Task: estimate the DFT (LDA) result for MnSi2 (space group P6_422, No. 181) (fixed VSi2 cell).
Answer: DOS within ~0.2 eV of EF 0.493 states/eV per atom, spin polarization around the Fermi energy 61.26 % and largest atomic spin magnetic moment 1.076 μ_B

Task: estimate the DFT-r2SCAN result for CaSrNI (space group P-3m1, No. 164).
Answer: calculated direct band gap 2.435 eV